DFT results

1. InGaZnO4 (space group R3m) with 6.25% B substitution on the Zn sublattice (7.7×10²⁰ cm⁻³), crystal with Ga and Zn in separate layers, periodic array of neutral dopants, at the undoped r2SCAN lattice, site symmetry m, no spin-orbit coupling: LAK on r2SCAN geometries (remark: not checked against measurements; another form is close in energy, and other methods may prefer it) Fermi level above the conduction band edge 0.965 eV
2. InN (P63mc) with O on 2.78% of the N sites (8.9×10²⁰ cm⁻³), periodic array of neutral dopants, at the undoped r2SCAN lattice, no spin-orbit coupling: HSE06 on r2SCAN geometries (remark: not checked against measurements) Fermi level above the conduction band edge (undoped host with as many electrons in jellium) 1.596 eV
3. bulk AlP (F-43m) in which Te substitutes for 6.25% of the P (N_Te = 1.5×10²¹ cm⁻³), periodic array of neutral dopants, at the undoped r2SCAN lattice, no spin-orbit coupling: r2SCAN (remark: not checked against measurements) Fermi level above the conduction band edge 0.476 eV
4. F-doped MgZnO2 (Pmc2₁), 3.12% F_O, 1.3×10²¹ cm⁻³, ordered alloy, periodic array of neutral dopants, site beside 2 Mg and 2 Zn, at the undoped r2SCAN lattice, site symmetry m, no spin-orbit coupling: r2SCAN (remark: not checked against measurements; another form is close in energy, and other methods may prefer it) Fermi level above the conduction band edge (undoped host with as many electrons in rigid bands) 1.096 eV, density of states at the Fermi level (undoped host with as many electrons in rigid bands) 2.3e+21 per eV per cm³